Calculated properties

a (2̄12)-oriented Nd₆Mg₃O₂N₂Se₆F₂ surface [P1̄] was studied in r2SCAN, where its E_surf equals 0.60 J m⁻². a (100)-oriented Sr₈Zn₄Ta₃SbO₂₀F₄ surface [P1] was studied in r²SCAN+rVV10, where its E_surf equals 1.19 J m⁻². a (213̄0)-oriented Hf₃TaWSi₃N surface [P6̄c2] was studied in r2SCAN, where its E_surf equals 2.36 J m⁻². Within r²SCAN+rVV10, a (011̄3)-oriented Er₂CoSbI₂ surface [P3m1] (no spin) (remark: may be polar) is found to have an E_surf of 0.68 J m⁻². a (202̄1)-oriented ZrRuB surface [P6̄2m] was studied in r2SCAN, where its E_surf equals 2.75 J m⁻². Within r²SCAN+rVV10, the (001) surface of I-Cu2MoS4 [I-42m] is found to have an E_surf of 0.17 J m⁻². a (100)-oriented ordered Cs₀.₅Rb₀.₅CO₂ surface [Pmc2₁] was studied in r²SCAN+rVV10, where its E_surf equals 0.40 J m⁻². Within PBEsol, a (312)-oriented Ni₄Zn₂AlGe surface [P4/mmm] (no spin) is found to have an E_surf of 1.77 J m⁻². a (103)-oriented lanthanum oxytelluride surface [I4/mmm] was studied in r2SCAN, where its E_surf equals 0.68 J m⁻². Within r2SCAN, a (114)-oriented SrRuSn₄ surface [I4/mcm] is found to have an E_surf of 0.70 J m⁻². Within r2SCAN, a (0001)-oriented Co₂CuTe surface [P3̄m1] is found to have an E_surf of 0.06 J m⁻². Within r2SCAN, a (111̄)-oriented Na₈GaAl₄HSi₆BO₂₆F surface [P1] (remark: may be polar) is found to have an E_surf of 1.00 J m⁻².